Calculated properties

| Crystal | Functional | Remark | Energy of reaction with all species adsorbed separately [eV] |
|---|---|---|---|
| decomposition of adsorbed RuO(C2H5)F3 to adsorbed RuOF3 and adsorbed C2H5 on the Ru(0001) surface | optB88-vdW//rev-vdW-DF2 | this method puts whole depositions too far uphill | -0.14 |